Calculated properties

Within HSE06 ΔSCF on r²SCAN+rVV10 geometries, an N atom (in C12H29N3Ta; bonded to C and Ta, and to Si of the surface) of reacted Ta(NtBu)(NEt2)3 (split into C12H29N3Ta (on Si) and C4H10N (on Si)) on Si(100)-p(2×2) (clean, buckled dimers) (coverage 0.42 per nm²) (remark: not checked against measurements; other products may be lower) is found to have a core-level N 1s binding-energy shift (relative to N bonded to C and Ta in gaseous Ta(NtBu)(NEt2)3) of 1.45 eV.
Within PBEsol ΔSCF on r²SCAN+rVV10 geometries, an N atom (bonded to 3 C; one of 2 alike) of intact adsorbed 1,3-dimethylimidazol-2-ylidene on a-SiO2 with F coverage of 4.1 nm⁻² (coverage 0.69 per nm²) (remark: not checked against measurements; one small patch, and a learned potential made the glass; the surface is metastable, as it has a lower form) is found to have a N 1s binding energy shift with respect to the N atom bonded to 3 C in IMe vapour of 1.36 eV.
An N atom (in H3N2; bonded to H and N, and to Ti of the surface; accepting an H bond from O) of the adsorbed product of the step OH* + N2H4 → NHNH2* + H2O on hydroxylated anatase TiO2(001), with 4.7 terminal OH per nm² (coverage 0.78 per nm²) was studied in r²SCAN ΔSCF on r²SCAN+rVV10 geometries (remark: not checked against measurements; the real surface's full reconstruction is left out; the product may have lower forms), where its BE(N 1s) − BE(N 1s, N bonded to 2 H and N in N2H4 gas) equals -1.20 eV, its initial-state contribution to the N 1s core-level shift relative to N bonded to 2 H and N in gas-phase N2H4 equals 1.64 eV and its ΔBE_final-state(N 1s) vs. N bonded to 2 H and N in N2H4(g) equals -2.84 eV.
An N atom (bonded to 2 C and Hf; one of 2 alike) of intact adsorbed Hf(NEtMe)4 on bare (111)-oriented aluminum surface (coverage 0.69 per nm²) was studied in r²SCAN ΔSCF on r²SCAN+rVV10 geometries (remark: not checked against measurements; the hole is probably overscreened in this small cell), where its core-level N 1s binding-energy shift (relative to N bonded to 2 C and Hf in gaseous Hf(NEtMe)4, after adding the adsorbate-free surface's work function) equals -0.09 eV and its final-state (screening) part of the N 1s shift (relative to N bonded to 2 C and Hf in gaseous Hf(NEtMe)4, after adding the adsorbate-free surface's work function) equals -1.63 eV.
Within HSE06 ΔSCF on r²SCAN+rVV10 geometries, an N atom (bonded to 2 C and Hf, and to Mg of the surface; one of 3 alike) of intact adsorbed Hf(NEtMe)4 on bare MgO(100) surface (coverage 0.71 per nm²) (remark: not checked against measurements) is found to have a N 1s binding energy shift vs. N bound to 2 C and Hf in gaseous TEMAH of -0.48 eV.
An N atom (in C8H26HfN4; bonded to H, 2 C and Hf; donating an H bond to O; one of 2 alike) of reacted Hf(NMe2)4 (turned into C8H26HfN4 (with H2 from the slab, on O)) on hydroxylated β-Ga2O3(010), with 5.8 terminal OH and 5.8 bridging OH per nm² (coverage 0.73 per nm²) was studied in PBEsol ΔSCF on r²SCAN+rVV10 geometries (remark: not checked against measurements; other products may be lower), where its ΔE_B(N 1s) vs. N bonded to 2 C and 1 Hf in Hf(NMe2)4(g) equals 1.54 eV.
An N atom (bonded to 4 Ga at 1.98 to 2.13 Å and 1 Al at 2.21 Å; 4.9 Å from the defect's centre; 1.2 Å into the Al0.25Ga0.75N from the interface at the Ga face (0001) of GaN) at an N vacancy (charge +3; 6.1 Å into the Al0.25Ga0.75N from the interface at the Ga face (0001) of GaN) in a stack of epitaxial Al0.25Ga0.75N constrained to the in-plane lattice of its GaN(0001) substrate was studied in r²SCAN ΔSCF on HSE06 geometries (remark: atoms' shifts narrowly missed their lab check; one small model of the interface; the alloy is an ordered stand-in), where its change in the same atom's N 1s binding energy on introducing the defect equals 1.17 eV.
Within RPBE ΔSCF on r²SCAN+rVV10 geometries, an N atom (in C4H12HfN2; bonded to 2 C and Hf) of the adsorbed product of the step Hf(NMe2)3* → Hf(NMe2)2* + NMe2* (earlier: Hf(NMe2)4 dissociates at its bond to NMe2) on bare TiN(100) surface (coverage 0.86 per nm²) (remark: not checked against measurements; the program warned about the relaxation's electronic state; the product may have lower forms; the hole is probably overscreened in this small cell) is found to have a N 1s core-level shift relative to N bonded to 2 C and Hf in gas-phase Hf(NMe2)4 (adsorbate-free surface's work function added) of -1.80 eV.
Within RPBE ΔSCF on r²SCAN+rVV10 geometries, an N atom (in C12H31MoN4, which has no bond to the surface; bonded to 2 C and Mo) of reacted Mo(NtBu)2(NMe2)2 (turned into C12H31MoN4 (with H from the slab, with no bond to the surface)) on 1 ML H(fcc)/Ru(0001) (coverage 0.63 per nm²) (remark: not checked against measurements; other products may be lower; a charge-transfer final state, so the main line may lie higher) is found to have a core-level N 1s binding-energy shift (relative to N bonded to 2 C and Mo in gaseous Mo(NtBu)2(NMe2)2, after adding the adsorbate-free surface's work function) of 0.64 eV.
Within PBEsol ΔSCF on r²SCAN geometries, N on O's site next to P on Si's site in HfSiO4 (I41/amd) (charge -2, atom: N with 1 P at 1.56 Å and 2 Hf at 2.11 to 2.14 Å, part of the defect) (remark: such values missed their lab check) is found to have a N 1s core-level shift with respect to N_O in the -1 charge state of 0.23 eV.
An N atom (in C4H13N2Si; bonded to 2 C and Si, and to Hf of the surface) of reacted SiH(NMe2)3 (split into C4H13N2Si (on Hf and O) and C2H6N (on Hf)) on clean m-HfO2(001) (coverage 0.95 per nm²) was studied in PBEsol ΔSCF on r²SCAN+rVV10 geometries (remark: not checked against measurements; the surface is metastable, as it has a lower form; other products may be lower), where its N 1s core-electron binding energy shift (ΔCEBE) from N attached to 2 C and one Si in gaseous (Me2N)3SiH equals 0.69 eV.
An N atom (bonded to 1 Si at 1.71 Å and 3 Ga at 2.00 to 2.13 Å; bonded to the added Si; 1.5 Å into the GaN from the interface at the Ga face (0001) of GaN) at a Ga dangling bond (backed by three N) with Si in place of the Ga (charge +2; 1.4 Å into the GaN from the interface at the Ga face (0001) of GaN) in a stack of Al2SiO5/GaN(0001) stack was studied in HSE06 ΔSCF (remark: atoms' shifts narrowly missed their lab check; one small model of the interface), where its change in the same atom's N 1s binding energy on introducing the defect equals 1.96 eV.
Within PBEsol ΔSCF on r²SCAN geometries, an N atom (bonded to 3 Hf at 2.03 to 2.15 Å and 1 Ti at 2.14 Å; 0.1 Å from the defect's centre; 2.1 Å into the amorphous HfO2 from the electrode's outer plane) at an O vacancy (2.2 Å into the amorphous HfO2 from the electrode's outer plane) in a stack of amorphous HfO2 film with TiN(001) top and bottom electrodes (remark: atoms' shifts narrowly missed their lab check; one small model of the interface; the stack has a lower, rebuilt form; includes a wider rearrangement of the stack; atoms move off their sites) is found to have a change in the same atom's N 1s binding energy on introducing the defect of -0.26 eV, an initial-state component of the N 1s CLS vs. the same atom in the defect-free cell of -0.80 eV and a final-state term of ΔE_B(N 1s) relative to the same atom in the defect-free model of 0.54 eV.
An N atom (bonded to 1 H at 1.01 Å and 2 Si at 1.68 to 1.72 Å; 1.5 Å from the defect's centre; 4.8 Å into the amorphous Si3N4 from the interface at the Ga face (0001) of GaN) at an N vacancy (charge +3; 3.7 Å into the amorphous Si3N4 from the interface at the Ga face (0001) of GaN) in a stack of Si3N4 on polar GaN surfaces was studied in PBEsol ΔSCF on HSE06 geometries (remark: atoms' shifts narrowly missed their lab check; one small model of the interface; includes a wider rearrangement of the stack; a bond of the stack has broken; a lower structure may be missing), where its change in the same atom's N 1s binding energy on introducing the defect equals 1.52 eV, its initial-state component of the N 1s CLS vs. the same atom in the defect-free cell equals 1.11 eV and its final-state term of ΔE_B(N 1s) relative to the same atom in the defect-free model equals 0.41 eV.
An N atom (in C2H6N; bonded to 2 C, and to 2 Cu of the surface) of the adsorbed product of the step Ta(NMe2)5 → Ta(NMe2)4* + NMe2* on bare (111)-oriented copper surface (coverage 1.14 per nm²) was studied in r²SCAN ΔSCF on r²SCAN+rVV10 geometries (remark: not checked against measurements; the product may have lower forms; the hole is probably overscreened in this small cell), where its core-level N 1s binding-energy shift (relative to N bonded to 2 C and Ta in gaseous Ta(NMe2)5, a mean over 5 such atoms, after adding the adsorbate-free surface's work function) equals -0.18 eV and its final-state (screening) part of the N 1s shift (relative to N bonded to 2 C and Ta in gaseous Ta(NMe2)5, a mean over 5 such atoms, after adding the adsorbate-free surface's work function) equals -2.26 eV.
Hf on Y's site next to N on O's site in cubic Y2O3 (Ia-3) (charge 0, on the Y site with 6 O at 2.25 to 2.33 Å, atom: N with 1 Hf at 2.03 Å and 3 Y at 2.27 to 2.35 Å, part of the defect) was studied in r²SCAN ΔSCF (remark: such values missed their lab check), where its N 1s core-level shift with respect to N_O in the -1 charge state equals 0.75 eV, its initial-state component of the N 1s XPS chemical shift, referenced to nitrogen substituting for oxygen in the -1 charge state equals 0.70 eV and its core-hole screening contribution to the N 1s binding-energy shift with respect to substitutional N_O with charge -1 equals 0.05 eV.
Within PBEsol ΔSCF on r²SCAN+rVV10 geometries, an N atom (in a molecule with no bond to the surface; bonded to C and Ta) of intact adsorbed Ta(NtBu)(NEt2)3 on β-Si3N4 (0001) facet functionalized with NH2 at 6.0/nm² and NH at 6.0/nm² (coverage 0.67 per nm²) (remark: not checked against measurements) is found to have a core-level N 1s binding-energy shift (relative to N bonded to C and Ta in gaseous Ta(NtBu)(NEt2)3) of -0.73 eV.
Within PBEsol ΔSCF on r²SCAN+rVV10 geometries, an N atom (in C3H8N; bonded to 2 C, and to 2 Mo of the surface) of reacted Zr(NEtMe)4 (split into C9H24N3Zr (on Mo and O) and C3H8N (on Mo)) on Mo(110)-(2×1)-O (θ = 1/2, 3-fold hollow sites) (coverage 0.55 per nm²) (remark: not checked against measurements; other products may be lower) is found to have a core-level N 1s binding-energy shift (relative to N bonded to 2 C and Zr in gaseous Zr(NEtMe)4, after adding the adsorbate-free surface's work function) of 0.69 eV.
Within r²SCAN ΔSCF, an N atom (bonded to 5 Ta at 2.07 to 2.34 Å; 2.3 Å from the defect's centre; 4.0 Å into the electrode from the electrode's other outer plane) at interstitial O (3.3 Å into the electrode from the electrode's outer plane) in a stack of amorphous Al2O3 between TaN(001) electrodes with 4.8 more O per nm² (remark: atoms' shifts narrowly missed their lab check; one small model of the interface; the stack has a lower, rebuilt form; includes a wider rearrangement of the stack) is found to have a change in the same atom's N 1s binding energy on introducing the defect of -1.09 eV.
Within PBEsol ΔSCF on r²SCAN+rVV10 geometries, an N atom (bonded to H and 2 C, and to Ir of the surface) of intact adsorbed HNEtMe on (2×2)-O_fcc/Ir(111) at θ_O = 0.25 (coverage 0.98 per nm²) (remark: not checked against measurements) is found to have a core-level N 1s binding-energy shift (relative to N bonded to H and 2 C in gaseous HNEtMe, after adding the adsorbate-free surface's work function) of 0.76 eV.
An N atom (bonded to 1 H at 1.01 Å, 1 P at 1.70 Å and 1 Si at 1.73 Å; bonded to the added P; 0.5 Å into the amorphous Si3N4 from the interface) at a Si dangling bond (backed by three N) with P in place of the Si (charge 0; 2.1 Å into the amorphous Si3N4 from the interface) in a stack of SiO2 on Si3N4 was studied in HSE06 ΔSCF (remark: atoms' shifts narrowly missed their lab check; one small model of the interface), where its N 1s XPS peak shift toward higher binding energy from the average position inside the amorphous Si3N4 before the defect is introduced equals 1.09 eV.
An N atom (bonded to 2 C and Si) of intact adsorbed SiMe2(NMe2)2 on bare InP(110) surface (coverage 0.68 per nm²) was studied in HSE06 ΔSCF on r²SCAN+rVV10 geometries (remark: not checked against measurements), where its N 1s XPS chemical shift vs. N bonded to 2 C and one Si in gas-phase BDMADMS equals 0.04 eV.
Within PBEsol ΔSCF on r²SCAN geometries, interstitial iridium in hexagonal gallium nitride (charge +3, atom: N with 4 Ga at 2.00 to 2.07 Å and 1 Ir at 2.22 Å, 2.2 Å from the defect) (remark: such values missed their lab check) is found to have a N 1s core-level binding energy shift from the defect-free crystal of 1.74 eV.
An N atom (bonded to H and 2 C, and to Ta of the surface) of intact adsorbed pyrrole on bare cubic TaN(100), distorted (coverage 0.65 per nm²) was studied in RPBE ΔSCF on r²SCAN+rVV10 geometries (remark: not checked against measurements; the thin slab distorts; the surface is metastable, as it has a lower form; the slab is probably too thin, so it may be 0.4 eV off), where its core-level N 1s binding-energy shift (relative to N bonded to H and 2 C in gaseous pyrrole, after adding the adsorbate-free surface's work function) equals -2.90 eV.
Within HSE06 ΔSCF on r²SCAN+rVV10 geometries, an N atom (in C9H17N2Zr; bonded to 2 C and Zr, and to In of the surface) of the adsorbed product of the step O-H* + ZrCp(NMe2)3 → O-Zr(C5H5)(NMe2)2* + HNMe2 on hydroxyl-terminated bixbyite In2O3(111) with 3.4 bridging OH groups per square nanometer (coverage 0.56 per nm²) (remark: not checked against measurements; the product may have lower forms) is found to have a ΔE_B N 1s relative to ZrCp(NMe2)3 in the gas phase, N with 2 C and Zr neighbours, averaged over 3 atoms of 0.00 eV.
Within r²SCAN ΔSCF on r²SCAN+rVV10 geometries, an N atom (in C8H24N4Ta; bonded to 2 C and Ta; N-C 1.45 to 1.46 Å, N-Ta 1.97 Å) of reacted Ta(NMe2)5 (split into C8H24N4Ta (on Ge) and C2H6N (on Ge)) on Ge(100)-p(2×2) (clean, buckled dimers) (coverage 0.78 per nm²) (remark: not checked against measurements; other products may be lower) is found to have a N 1s core-level shift vs. N bonded to 2 C and Ta in gas-phase Ta(NMe2)5, averaged over 5 such atoms of 0.74 eV, an initial-state N 1s chemical shift relative to N bonded to 2 C and Ta in gaseous PDMAT, averaged over 5 such sites of 2.20 eV and a final-state (screening) part of the N 1s shift relative to N bonded to 2 C and Ta in gaseous Ta(NMe2)5, a mean over 5 such atoms of -1.46 eV.
An N atom (bonded to C and N, and to Zr of the surface) of intact adsorbed 1,2,4-triazole on hydroxylated monoclinic ZrO2(-111), with 4.5 bridging OH per nm² (coverage 0.75 per nm²) was studied in r²SCAN ΔSCF on r²SCAN+rVV10 geometries (remark: not checked against measurements), where its core-level N 1s binding-energy shift (relative to N bonded to C and N in gaseous triazole) equals -0.70 eV, its initial-state part of the N 1s shift (relative to N bonded to C and N in gaseous triazole) equals 0.77 eV and its final-state (screening) part of the N 1s shift (relative to N bonded to C and N in gaseous triazole) equals -1.47 eV.
Within PBEsol ΔSCF on r²SCAN geometries, a nitrogen-site vacancy neighboring calcium replacing aluminum in w-aluminum nitride (charge +2, atom: N with 3 Al at 1.83 to 1.84 Å and 1 Ca at 2.21 Å, 2.2 Å from the defect) (remark: such values missed their lab check) is found to have a N 1s core-level binding energy shift from the defect-free crystal of -0.15 eV.
Boron on the nitrogen site neighboring aluminum replacing boron in h-boron nitride (P63/mmc, #194) (at the measured lattice, charge +2, atom: N with 4 B at 1.54 to 1.63 Å, 1.6 Å from the defect) was studied in PBEsol ΔSCF on r²SCAN geometries (remark: such values missed their lab check), where its N 1s core-level binding energy shift from the defect-free crystal equals 3.03 eV.
Interstitial hydrogen neighboring nitrogen replacing phosphorus in 3C-gallium phosphide (charge +1, atom: N with 1 H at 1.03 Å and 3 Ga at 2.06 Å, part of the defect) was studied in PBEsol ΔSCF on r²SCAN geometries (remark: such values missed their lab check; one k-point can split like atoms by about 0.3 eV), where its N 1s core-level shift with respect to N_P in the 0 charge state equals 0.78 eV.
Within r²SCAN ΔSCF on r²SCAN+rVV10 geometries, an N atom (in C7H11NZr; bonded to 2 C and Zr; accepting an H bond from O) of the adsorbed product of the step O-H* + O-Zr(C5H5)(NMe2)2* → (O)2Zr(C5H5)(NMe2)* + HNMe2 (earlier: ZrCp(NMe2)3 binds at O-H and loses NMe2 as HNMe2) on hydroxyl-terminated hexagonal La2O3(0001) with a surface OH density of 10.0 nm⁻² (coverage 0.83 per nm²) (remark: not checked against measurements; one of several forms of this termination; the surface is metastable, as it has a lower form; the product may have lower forms; a little less sure, as it converged slowly) is found to have a ΔE_B N 1s relative to ZrCp(NMe2)3 in the gas phase, N with 2 C and Zr neighbours, averaged over 3 atoms of -1.83 eV and a final-state (screening) part of the N 1s shift (relative to N bonded to 2 C and Zr in gaseous ZrCp(NMe2)3, a mean over 3 such atoms) of -0.78 eV.
Within PBEsol ΔSCF on r²SCAN geometries, yttrium replacing hafnium neighboring nitrogen replacing oxygen in HZO (HfZrO4) (Pc, #7) (polar orthorhombic phase, Hf and Zr in alternate (001) planes, charge 0, on the O site with 2 Zr at 2.04 to 2.16 Å and 1 Hf at 2.13 Å, atom: N with 1 O at 1.54 Å, 2 Zr at 2.14 to 2.15 Å, 1 Y at 2.40 Å and 1 Hf at 2.84 Å, part of the defect) (remark: such values missed their lab check) is found to have a N 1s core-level shift with respect to N_O in the -1 charge state of 2.28 eV.